Simulation summary

amorphous mixed oxide of indium, gallium and zinc in the atomic proportions 2:1:2, O atom (bonded to 1 In, 2 Ga and 1 Zn; to 1 In and 2 Ga without the defect; 2.87 Å from the defect) at interstitial H (charge +1; as a hydroxyl; nearest metals Ga at 2.3 Å, Ga at 2.5 Å, Zn at 2.7 Å, Ga at 3.3 Å and In at 3.3 Å)
functional: r2SCAN
remark: such values missed their lab check; a learned potential made the glass; includes a lasting rearrangement of the glass
quadrupole coupling C_Q of ¹⁷O: 2.87 MHz
field-gradient asymmetry η: 0.31